1. alpha-alumina, substitutional vanadium on the Al site, net spin 1 μB at charge +1 and 2 μB at charge 0: HISS (remark: from an extrapolated curve; such barriers missed their lab check, and real ones can be far lower) height of the crossing point above the initial-state minimum in the configuration coordinate diagram, hole capture at q = 0 0.55 eV
2. product complex of the gas-phase abstraction Pt(acac)2 + O → Pt(CH3C(O)CHC(CH2)O)(acac) + OH, triplet; acac: acetylacetonate: ωB97X-D3(BJ) C–H distance (bond broken in the reaction) 5.55 Å, Mayer bond order of the C–H bond broken in the reaction 0.00, distance between the O and H atoms that become bonded in the reaction 0.97 Å, O-H MBO (bond formed on reaction) 0.95
3. IrCl(CO)3 + CH4 → IrH(CH3)Cl(CO)3 (gas phase, oxidative addition): ωB97M-V//ωB97X-D3(BJ) (remark: this method missed its lab check on transition metals' reaction enthalpies) ΔH_rxn at 298 K 39.3 kJ/mol, Gibbs free energy of the products relative to the reactants at 100 °C and 1 bar 91.2 kJ/mol, Gibbs free energy of the products relative to the reactants at 200 °C and 1 bar 105.4 kJ/mol, Gibbs free energy of the products relative to the reactants at 300 °C and 1 bar 119.4 kJ/mol, Gibbs free energy of the products relative to the reactants at 400 °C and 1 bar 133.3 kJ/mol
4. otherwise clean GaN(10-10), reaction GaCl2* + H* → GaCl* + HCl(g) (elimination from an adsorbed fragment; the group's Cl leaves with the other site's H) at two bonded surface atoms (Ga-H and N-GaCl2), 1.32 nm² cell: r2SCAN+rVV10 (remark: the saddle covers only part of the step; the surface rearranged as it relaxed) d(Cl–H) at the TS (bond formed) 3.79 Å, transition-state interatomic distance of the Ga–Cl bond broken in the reaction 2.32 Å, transition-state interatomic distance of the Ga–H bond broken in the reaction 2.05 Å, lower bound on ν‡ (imaginary mode, absolute value) 228 cm-1
5. a-InGaZnO (In:Ga:Zn = 2:3:1), O atom (neighbours Ga at 1.88 Å (which has 4 O), In at 2.13 Å (5 O), In at 2.17 Å (6 O); 2.78 Å from the defect) at an O vacancy (charge +2; the missing O was bonded to 2 In, 1 Ga and 1 Zn; nearest metals In at 2.0 Å, Zn at 2.0 Å, In at 2.4 Å, Ga at 2.6 Å and Ga at 3.6 Å): HSE06 on r2SCAN geometries (remark: such values missed their lab check; a learned potential made the glass) ¹⁷O quadrupolar coupling constant C_Q 4.71 MHz, EFG asymmetry parameter η 0.08
6. a-InGaZnO (In:Ga:Zn = 1:4:1), O atom (bonded to 1 In and 3 Ga at 1.82 to 2.34 Å), defect-free, quenched sample 3: r2SCAN with semicore states (remark: such values missed their lab check; a learned potential made the glass) ¹⁷O quadrupolar coupling constant C_Q -3.65 MHz
7. bare GaAs(110), gain peak (mostly the rock of CH3 bonded to N; the lower in wavenumber of 2 such) in the infrared difference spectrum (after less before, reacting groups only, field normal to the surface, 20 cm-1 line width) of the step SiMe3(NMe2) → SiMe3* + NMe2*, 1.4 nm² cell: r2SCAN+rVV10 (remark: not checked against measurements; the product may have lower forms) gain in integrated IR intensity per cell, taken as that of one line of matching height 1.5 km/mol
8. gaseous PtMe2, name: dimethylplatinum: binary-encounter-Bethe (BEB) theory on G0W0 levels//ωB97X-D3(BJ) (remark: not checked against measurements) electron-impact ionisation rate coefficient for Maxwellian electrons at kT = 2 eV 8.3e-16 m³/s, electron-impact ionisation rate coefficient for Maxwellian electrons at kT = 3 eV 5.3e-15 m³/s, electron-impact ionisation rate coefficient for Maxwellian electrons at kT = 5 eV 2.8e-14 m³/s, electron-impact ionisation rate coefficient for Maxwellian electrons at kT = 10 eV 1.2e-13 m³/s